Simulation summary

InBa2O3F (P4/nmm), (100) slab, InBa2O3F-terminated, with InBa2O3F beneath, from the bulk band edges; HSE06 hybrid DFT; ionisation energy: 4.35 eV
Sc4C3 (I-43d), interstitial H, in the growth that favours it most; r2SCAN with HSE06 band edges; formation energy E_f of the defect with charge +1 for a Fermi level at the top of the valence band: 1.28 eV; formation energy E_f of the defect with charge -1 for a Fermi level at the top of the valence band: 1.97 eV